Hf₂Zr₃Sb₃ in P6₃/mcm, Sb(Zr)×, calculated in a cell of 32 atoms | r2SCAN | mean radial displacement of the defect's first coordination shell (positive outward): -0.075 Å | maximum change in position of a host atom: 0.208 Å
Y₂Cu₂Ga in C2/m, V(Y)×, calculated in a cell of 35 atoms | r2SCAN | mean radial displacement of the defect's first coordination shell (positive outward): -0.055 Å | maximum change in position of a host atom: 0.311 Å
CsAuTeSe₂ in No. 15, neutral antisite gold on the tellurium sublattice, cell size N_atoms = 30 | r2SCAN | mean radial displacement of the defect's first coordination shell (positive outward): 0.174 Å | maximum change in position of a host atom: 0.403 Å
Co3Ni2O8 in C2/m, neutral O vacancy (next to 2 Co and 1 Ni), 26-atom cell | r2SCAN | mean radial displacement of the defect's first coordination shell (positive outward): 0.078 Å | maximum change in position of a host atom: 0.143 Å
LaZnPS in R-3m, Zn(La)×, calculated in a cell of 32 atoms | r2SCAN | mean radial displacement of the defect's first coordination shell (positive outward): -0.068 Å | maximum change in position of a host atom: 0.336 Å
YSc₃Zn₈ in P3m1, V(Zn)× (site 4 of 4), calculated in a cell of 36 atoms | r2SCAN | mean radial displacement of the defect's first coordination shell (positive outward): -0.002 Å | maximum change in position of a host atom: 0.118 Å
Hf₃GaC in Cmcm, Hf(Ga)×, calculated in a cell of 30 atoms | r2SCAN | mean radial displacement of the defect's first coordination shell (positive outward): 0.048 Å | maximum change in position of a host atom: 0.130 Å
LiO₂ in P2₁/c, V(O)× (4-fold site), calculated in a cell of 24 atoms | PBEsol | mean radial displacement of the defect's first coordination shell (positive outward): -0.760 Å | maximum change in position of a host atom: 0.844 Å
CrAs₂ in Pnn2, V(Cr)×, calculated in a cell of 36 atoms | PBEsol | mean radial displacement of the defect's first coordination shell (positive outward): -0.064 Å | maximum change in position of a host atom: 0.160 Å
YSc₆InN₈ in R3m, V(N)× (site 8 of 8), calculated in a cell of 48 atoms | r2SCAN | mean radial displacement of the defect's first coordination shell (positive outward): 0.110 Å | maximum change in position of a host atom: 0.114 Å
Pb₅SnS₆ in C2/m, V(Pb)× (site 3 of 3), calculated in a cell of 36 atoms | r2SCAN | mean radial displacement of the defect's first coordination shell (positive outward): 0.107 Å | maximum change in position of a host atom: 0.251 Å
TiHf₂NbO₈ in P1, V(O)× (site 4 of 4), calculated in a cell of 36 atoms | PBEsol | mean radial displacement of the defect's first coordination shell (positive outward): -0.010 Å | maximum change in position of a host atom: 0.086 Å
perovskite CsCaH3 in Pm-3m, neutral H vacancy, 40-atom cell | r2SCAN | mean radial displacement of the defect's first coordination shell (positive outward): 0.033 Å | maximum change in position of a host atom: 0.034 Å
K₅AuI₄ in I4/mmm, V(K)× (next to 4 Au and 2 I), calculated in a cell of 30 atoms | r2SCAN | mean radial displacement of the defect's first coordination shell (positive outward): 0.307 Å | maximum change in position of a host atom: 1.013 Å
ZrCu4Zn in F-43m, neutral Zn vacancy, 24-atom cell | r2SCAN | mean radial displacement of the defect's first coordination shell (positive outward): -0.023 Å | maximum change in position of a host atom: 0.192 Å
In5AlP5Sb in P3m1, neutral Al vacancy, 48-atom cell | r2SCAN | mean radial displacement of the defect's first coordination shell (positive outward): 0.083 Å | maximum change in position of a host atom: 0.321 Å